DFT results

## Bi4Si3O12 (space group I-43d)
MACE-MPA-0 (machine-learned potential) results
E_f: -2.20 eV atom⁻¹

## NaMn2O3 (space group #166)
PBE+U results
E_f: -1.83 eV atom⁻¹